Calculated properties

C13H10Br2N2O (space group C2/c) | r2SCAN+rVV10 | energy above hull: 281 meV/atom | cohesive energy: 5.05 eV/atom | density: 2.02 g/cm³
intermetallic Ba6Ag2Ga (space group Fmmm) | r2SCAN+rVV10 | net moment: 0.0 μB per atom
MgP4O6Cl10 (space group P-1) | r2SCAN+rVV10 | electrons per atom (filled shells, P 3p): 1.3 | band centre from the valence band top (filled shells, P 3p): -5.15 eV | electrons per atom (filled shells, O 2p): 5.0 | band centre from the valence band top (filled shells, O 2p): -2.43 eV | electrons per atom (filled shells, Cl 3p): 5.2 | band centre from the valence band top (filled shells, Cl 3p): -2.48 eV
Ag4Br2Cl2F (space group C2/m) | r2SCAN+rVV10 | volume: 22 Å³ per atom